DFT results

ZrN (P6_3/mmc, hexagonal) (P-3m1 starting geometry) was studied in PBEsol, where its D_calc equals 7.404 g/cm3, its average nearest-neighbor distance equals 2.278 Å, its lattice parameter a equals 3.165 Å, its c-axis lattice parameter equals 5.441 Å and its minimum distance from Zr to any other atom equals 2.278 Å. As measured, ZrN (Fm-3m) has a density of 7290 kg/m³ (theoretical, fully dense).

Within PBE, CuCsH4SO5 (Cm, monoclinic) is found to have a D_calc of 3.180 g/cm3, an average nearest-neighbor distance of 1.450 Å, a lattice parameter a of 12.42 Å, a b of 5.869 Å, a c-axis lattice parameter of 4.737 Å and an angle β between the conventional lattice vectors a and c of 109.0 °.

CaF2-type Al2Pt was studied in PBE, where its D_calc equals 7.876 g/cm3, its average nearest-neighbor distance equals 2.574 Å, its lattice parameter a equals 5.944 Å and its mean Al-site bond distance (CN = 4) equals 2.574 Å. Experimentally, it has a density of 7.963 g/cm³ (X-ray) and a = 5.922 Å (cubic).

HfTiS4 (Cmmm, orthorhombic) was studied in PBEsol, where its D_calc equals 4.787 g/cm3, its average nearest-neighbor distance equals 2.421 Å, its lattice parameter a equals 8.345 Å, its b equals 8.417 Å, its c-axis lattice parameter equals 3.502 Å and its mean Ti-site bond distance (CN = 6) equals 2.409 Å.

Within PBEsol, Al2AsP (P3m1) is found to have a D_calc of 3.063 g/cm3, an average nearest-neighbor distance of 2.399 Å, a lattice parameter a of 3.942 Å, a c-axis lattice parameter of 19.32 Å and a mean Al-site bond distance (CN = 4) of 2.415 Å.

Within PBEsol, Ni2PdSn (Fm-3m) is found to have a D_calc of 10.49 g/cm3, an average nearest-neighbor distance of 2.602 Å, a lattice parameter a of 6.008 Å and a mean Pd-site bond distance (CN = 8) of 2.602 Å.

Sn3HfS8 (R-3m, rhombohedral) was studied in PBEsol, where its D_calc equals 4.767 g/cm3, its average nearest-neighbor distance equals 2.556 Å, its lattice parameter a equals 7.328 Å, its c-axis lattice parameter equals 17.78 Å and its mean Hf-site bond distance (CN = 6) equals 2.550 Å.

Within PBEsol, BiAgCs2Br6 (P4/mmm, tetragonal) (P4/mmm ordering, 33% unlike pairs) is found to have a D_calc of 4.891 g/cm3 and an average nearest-neighbor distance of 2.978 Å.